{"compound": "cubic Y₂O₃", "space_group": "#206", "system": "interstitial nickel atom", "method": "r2SCAN with HSE06 band edges", "remark": "a lower state may be missing; such peaks were too low in GaN", "luminescence band maximum for radiative capture of an electron by the defect with charge +2 [eV]": 1.43}